- UCsF6 (space group R-3, no. 148): r2SCAN+U elastic constant C15 -0.4 GPa
- PdNiSc2 (space group P4/mmm, no. 123): r2SCAN enthalpy of formation -0.7 eV atom⁻¹
- Ba4B2ON4 (space group Cmce, no. 64): r2SCAN shifted to the HSE06 gap n(0) 2.04, optical permittivity ε_opt 4.16, n(589 nm) 2.10, long-wavelength refractive-index anisotropy 0.056, birefringence at 589 nm 0.062, Abbe's number 23
- Zr3C2Bi (space group P6_3/mmc, no. 194): r2SCAN unscreened Drude plasma frequency ħω_p 5.11 eV, smallest eigenvalue of the unscreened plasma frequency tensor 2.80 eV, energy of the lowest plasmon mode 18.61 eV, plasmonic figure of merit −ε′/ε″ at 633 nm 0.41, solar energy absorption of an opaque layer 41 %, daylight transmittance of a 10 nm film 36 %
- Al2TbGe2 (space group P-3m1, no. 164): r2SCAN spectral width of the hyperbolic regime 0.57 eV, mean imaginary dielectric constant ε₂ due to interband transitions at wavelengths of 800 to 2500 nm 16
- Al5Sr3 (space group P6_3/mmc, no. 194): r2SCAN average volume of strontium atoms by Bader partitioning 21.6 Å³, average volume of aluminum atoms by Bader partitioning 29.3 Å³
- PdNiCeP2 (space group P4/nmm, no. 129): r2SCAN magnetic moment 0.0 Bohr magnetons per atom
- CrPt6Al (space group P4/mmm): r2SCAN Cr 3d orbital occupancy per atom 4.9, centroid of the occupied Cr 3d PDOS (EF = 0) -1.96 eV, Pt 5d orbital occupancy per atom 8.9, centroid of the occupied Pt 5d PDOS (EF = 0) -3.66 eV, Al 3p orbital occupancy per atom 2.1, centroid of the occupied Al 3p PDOS (EF = 0) -5.09 eV
- Cr2CuSrO8 (space group P-1, no. 2): r2SCAN+U Cr–O nearest-neighbor distance 1.62 Å, Cu–O nearest-neighbor distance 1.96 Å, Sr–O nearest-neighbor distance 2.74 Å
- Eu2MgTcO6 (space group C2/m): r2SCAN V/N 12 Å^3/atom
- EuLi2GeSe2S2 (space group C2, no. 5): r2SCAN E above hull 5 meV per atom, cohesive energy per atom 3.87 eV atom⁻¹, ρ 4.31 g/cm³
- GdTeI (space group Pmmn, no. 59): r2SCAN+rVV10 Gd 5d orbital occupancy per atom 1.8, Gd 4f orbital occupancy per atom 7.1, Gd 4f-band center vs. VBM (occupied states) -5.03 eV, Te 5s orbital occupancy per atom 1.7, Te 5s-band center vs. VBM (occupied states) -10.05 eV, Te 5p orbital occupancy per atom 4.6
- Rb3CeTb2S6 (space group C2/m): r2SCAN+rVV10 (remark: 4f levels left out) computed min. direct gap 0.74 eV
- YCl4 (space group C2/m): HSE06 computed E_gap 4.5 eV
- Bi2AsSe (space group P2/c): r2SCAN+rVV10 partial DOS of Bi 6s states at EF per eV and Bi atom 0.019, partial DOS of Bi 6p states at EF per eV and Bi atom 0.57, partial DOS of As 4s states at EF per eV and As atom 0.061, partial DOS of As 4p states at EF per eV and As atom 0.19, partial DOS of Se 4p states at EF per eV and Se atom 0.16
- Nb2MnSe4 (space group C2/m, no. 12): r2SCAN computed E_gap 0.0 eV